Simulation summary

Task: estimate the rev-vdW-DF2//r2SCAN+rVV10 result for the etch step (*Ge)2(*GeF)GeF + NH3(g) → (*Ge)2(*GeF)Ge(NH2) + HF(g) (NH3 replacing F) on Ge(100)-(2×1), with one F on each dimer atom (1.28 nm² cell) (remark: r2SCAN+rVV10 missed its lab check on barriers; a lower path may exist).
Answer: activation barrier (from the adsorbed state) 0.49 eV, transition-state energy (relative to the separated reactants) -0.45 eV, reverse barrier (from an intermediate) 0.17 eV and overall barrier (largest rise from any state to a later one, desorption included) 1.14 eV

Q: What does HSE06-D3(BJ)//r2SCAN+rVV10 give for the reaction O-Fe(iPr-amd)* + H2O + H2O → O-Fe(OH)* + HiPr-amd + H2O (co-reactant's ligand exchange; following O-H* + Fe(iPr-amd)2 → O-Fe(iPr-amd)* + HiPr-amd; the grafted Fe is bonded to one O and one OH of the surface; iPr-amd = N,N'-diisopropylacetamidinato) on α-cristobalite SiO2(101) with single silanols (one OH per surface Si) at 4.9 per nm² (periodic surface cell, 1.63 nm²) (remark: r2SCAN+rVV10 missed its lab check on barriers)?
A: The activation barrier (from the adsorbed state) is 0.34 eV, the transition-state energy (relative to the separated reactants) is -1.01 eV, the reverse barrier (from the adsorbed products) is 0.34 eV and the overall barrier (largest rise from any state to a later one, desorption included) is 2.16 eV.